r2SCAN with half a core hole gives an O atom (of a hydroxyl; neighbours Ga at 1.98 Å (which has 5 O), Ga at 2.10 Å (5 O), In at 2.14 Å (6 O); H at 1.005 Å; 1.01 Å from the defect) at interstitial H (charge +1; as a hydroxyl; nearest metals Ga at 2.5 Å, Ga at 2.6 Å, In at 2.7 Å, In at 2.8 Å and In at 2.9 Å) in non-crystalline In-Ga oxide of metal composition In:Ga = 2:1 (1 eV smearing, energy calibration from the experimental ZnO peak position) (remark: such values missed their lab check; a learned potential made the glass) an onset of the O K-edge absorption (where the cross-section reaches 0.25 Mb) of 533.93 eV, a centroid of the O K-edge absorption (over 528 to 548 eV) of 540.63 eV, a peak energy of the O K-edge absorption (1st of 3 peaks) of 535.8 eV, a peak energy of the O K-edge absorption (2nd of 3 peaks) of 539.5 eV and a peak energy of the O K-edge absorption (3rd of 3 peaks) of 541.7 eV.
r2SCAN with half a core hole gives an O atom (neighbours Ga at 1.83 Å (which has 4 O), Ga at 1.87 Å (4 O), Zn at 2.07 Å (4 O)) in non-crystalline Ga-Zn oxide of metal composition Ga:Zn = 1:1 (quenched sample no. 6, free of defects, convolved with a 1 eV broadening function, energies calibrated on the observed peak of ZnO) (remark: such values missed their lab check; a learned potential made the glass) an onset of the O K-edge absorption (where the cross-section reaches 0.25 Mb) of 532.77 eV, a centroid of the O K-edge absorption (over 528 to 548 eV) of 538.78 eV and a peak energy of the O K-edge absorption (the only peak) of 535.8 eV.
r2SCAN with a full core hole gives an O atom (of a hydroxyl; neighbours In at 2.18 Å (which has 5 O), In at 2.26 Å (5 O), In at 2.28 Å (5 O); H at 0.999 Å; 1.0 Å from the defect) at interstitial H (charge +1; as a hydroxyl; nearest metals In at 2.5 Å, In at 2.5 Å, Zn at 2.6 Å, In at 2.7 Å and In at 2.7 Å) in amorphous InGaZnO4 of low density (4.75 g/cm³) (1 eV broadening, energy scale calibrated to ZnO's measured peak) (remark: such values missed their lab check; a learned potential made the glass) an onset of the O K-edge absorption (where the cross-section reaches 0.25 Mb) of 533.31 eV, a centroid of the O K-edge absorption (over 528 to 548 eV) of 539.33 eV, a peak energy of the O K-edge absorption (1st of 2 peaks) of 534.6 eV and a peak energy of the O K-edge absorption (2nd of 2 peaks) of 538.6 eV.
LAK with a full core hole on r2SCAN geometries gives an O atom (neighbours Ga at 1.85 Å (which has 4 O), Zn at 1.92 Å (5 O), In at 2.39 Å (5 O), In at 2.43 Å (6 O)) in amorphous In-Ga-Zn oxide (In:Ga:Zn = 3:2:1) (defect-free, quenched sample 8, 1 eV broadening, energy scale calibrated to ZnO's measured peak) (remark: such values missed their lab check; a learned potential made the glass) an onset of the O K-edge absorption (where the cross-section reaches 0.25 Mb) of 531.77 eV, a centroid of the O K-edge absorption (over 528 to 548 eV) of 538.53 eV, a peak energy of the O K-edge absorption (1st of 3 peaks) of 533.5 eV, a peak energy of the O K-edge absorption (2nd of 3 peaks) of 535.9 eV and a peak energy of the O K-edge absorption (3rd of 3 peaks) of 538.1 eV.